Simulation summary

According to PBEsol, KLi<sub>2</sub>AcBi<sub>2</sub> (11-20) (P-3m1) (7.3-Å-thick slab) has an ionization energy of 3.47 eV. At the LDA level, a sheet of Cu2CrSe4 (I-42m) (3 layers) shows an ionization energy of 5.14 eV. According to r2SCAN, hexagonal BaBr<sub>2</sub> (10-10) (P-62m) (14.6-Å-thick slab) has an ionization energy of 6.87 eV. At the optPBE-vdW level, the (010) surface of GeS2 (Fdd2) (15.0 Å film) shows an ionization energy of 6.38 eV. At the HSE06 level, Ag<sub>2</sub>SeO<sub>4</sub> (001) (Fddd) (12.5-Å-thick slab) shows an ionization energy of 7.45 eV. At the PBEsol level, Rb<sub>4</sub>Au<sub>2</sub>O (010) (C2/m) (6.5-Å-thick slab) shows an ionization energy of 3.06 eV. According to r2SCAN, Sn<sub>2</sub>Te<sub>5</sub> (100) (C2/m) (11.7-Å-thick slab) has an ionization energy of 4.84 eV. At the PBEsol level, RbTlS (11-20) (P3m1) (8.6-Å-thick slab) shows an ionization energy of 3.51 eV. At the HSE06@PBE level, a sheet of W3MoS7Se (Pm) (2 layers) (remark: doubtful) shows an ionization energy of 5.23 eV. According to TASK, Ca<sub>3</sub>N<sub>2</sub> (10-11) (P-3m1) (14.8-Å-thick slab) has an ionization energy of 1.83 eV. At the HSE12s+SOC level, ordered GaP<sub>0.8</sub>Sb<sub>0.2</sub> (100) (I-4) (8.8-Å-thick slab) shows an ionization energy of 5.05 eV. According to HSE06, a nanosheet of 14H-PbI<sub>2</sub> (1-layer) has an ionization energy of 6.90 eV. According to PBEsol, Rb<sub>2</sub>OsO<sub>4</sub> (101) (I-42m) (10.2-Å-thick slab) has an ionization energy of 4.44 eV. At the HSE12+SOC level, Li<sub>2</sub>NbO<sub>3</sub> (010) (C2/m) (4.4-Å-thick slab) shows an ionization energy of 5.73 eV. According to r²SCAN+rVV10, Cu<sub>2</sub>CdGeS<sub>3</sub>Se (010) (Cm) (11.7-Å-thick slab) has an ionization energy of 5.65 eV. At the PBEsol level, HgAlSCl (11-20) (P3m1) (9.1-Å-thick slab) shows an ionization energy of 5.14 eV. According to PBEsol, a nanosheet of WMoSSe<sub>3</sub> (P2<sub>1</sub>/m) (2L) has an ionization energy of 4.91 eV. According to r²SCAN+rVV10, Ga<sub>3</sub>Al<sub>2</sub>P<sub>4</sub>Sb (010) (Imm2) (7.9-Å-thick slab) has an ionization energy of 4.93 eV. At the r2SCAN level, Na<sub>5</sub>InS<sub>4</sub> (001) (P2<sub>1</sub>/m) (15.6-Å-thick slab) shows an ionization energy of 4.36 eV. According to r2SCAN, the (100) surface of Ba2CdP2 (Cmc21) (4.4 Å film) has an ionization energy of 2.48 eV. According to HISS, NaInSi<sub>2</sub>O<sub>6</sub> pyroxene (001) (5.1-Å-thick slab) has an ionization energy of 7.60 eV. According to LDA, NaP (001) (P2<sub>1</sub>2<sub>1</sub>2<sub>1</sub>) (15.1-Å-thick slab) has an ionization energy of 2.78 eV. At the TASK level, a nanosheet of ZrSSe (Pmn2<sub>1</sub>) (1-layer) shows an ionization energy of 6.38 eV. According to r2SCAN, SnBiSe<sub>3</sub> (010) (P2<sub>1</sub>/m) (8.1-Å-thick slab) has an ionization energy of 5.17 eV.